Calculated properties

monoclinic CaRuZn in C2/m, #12, La substituting for Ca, substituted fraction x = 1/12 | PET-OMat-S (machine-learned potential) | substitution energy: -0.28 eV
B2 ruthenium monosilicide, Pt substituting for Si, substituted fraction x = 1/16 | PBEsol (remark: doubtful) | substitution energy: 2.56 eV
orthorhombic barium indate, Ga substituting for In (6-fold site), substituted fraction x = 1/8 | r2SCAN+D3(BJ)-ATM | substitution energy: -0.16 eV
wurtzite boron phosphide in P6$_{3}$mc, #186, Co substituting for B, substituted fraction x = 1/24 | MACE-MPA-0 (machine-learned potential) | substitution energy: 1.13 eV
L21 TiCu$_{2}$Al, Zn substituting for Al, substituted fraction x = 1/8 | r2SCAN | substitution energy: 0.44 eV
cubic MgTiAuAg in F$\bar{4}$3m, #216, Li substituting for Ag, substituted fraction x = 1/8 | PBEsol | substitution energy: 0.09 eV
rhombohedral cadmium cyanamide (CdCN$_{2}$) in R$\bar{3}$m, #166, Sc substituting for Cd, substituted fraction x = 1/13 | LDA (remark: doubtful) | substitution energy: -3.83 eV
hexagonal HfMoNi$_{6}$ in P$\bar{6}$m2, #187, Co substituting for Ni (site 1 of 2), substituted fraction x = 1/18 | PBEsol | substitution energy: 0.13 eV
BiSeO3Cl in P212121, Te substituting for Se, 1 in 4 | AM05 (remark: doubtful: it includes the strain energy of another functional's geometry) | substitution energy: -0.60 eV
4Hc-TaSe2 in P63mc, Ti substituting for Ta (site 1 of 2), 1 in 16 | vdW-DF-cx (remark: doubtful: it includes the strain energy of another functional's geometry) | substitution energy: -0.49 eV
cubic barium disilicide, N substituting for Si, substituted fraction x = 1/32 | r2SCAN | substitution energy: 1.83 eV
MnP-type tungsten phosphide in Pnma, #62, Cd substituting for W, substituted fraction x = 1/16 | MACE-MPA-0 (machine-learned potential) | substitution energy: 2.45 eV
cubic PdCu$_{4}$In in F$\bar{4}$3m, #216, Fe substituting for Cu, substituted fraction x = 1/16 | HSE06 | substitution energy: 0.63 eV
CsRbNa2Se2 in P4mm, Sr substituting for Na, 1 in 8 | HSE06 (remark: doubtful: it includes the strain energy of another functional's geometry) | substitution energy: 0.50 eV
anti-CdI2-type dititanium oxide, Ag substituting for Ti, substituted fraction x = 1/18 | TM (remark: doubtful: it includes the strain energy of another functional's geometry) | substitution energy: 2.67 eV
tetragonal TaNbRu$_{5}$Co in P4/mmm, #123, Fe substituting for Co, substituted fraction x = 1/4 | PBEsol | substitution energy: 0.22 eV